First-principles data

At the HSE06 ΔSCF on r2SCAN geometries level, an In atom (with a share of the trapped electrons; neighbours O at 2.07, 2.10 and 2.36 Å; nearest metal In at 2.93 Å; 1.79 Å from the defect) at an O vacancy holding one H (charge -1; as H on metal; the missing O was bonded to 2 In and 1 Zn; nearest metals In at 1.8 Å, In at 1.8 Å, Zn at 2.0 Å, Ga at 3.0 Å and Ga at 3.4 Å) in InGaZnO4 quenched into the amorphous state at 3 K ps⁻¹ (remark: not checked against measurements; a learned potential made the glass; metals trap two of the electrons, and in HSE06 such forms are almost never as stable as charge +1; without the cell's charged background, about 0.2 eV higher per unit of positive charge) shows an In 3d core-level shift (CLS) from the mean In binding energy in the pristine film of -0.54 eV.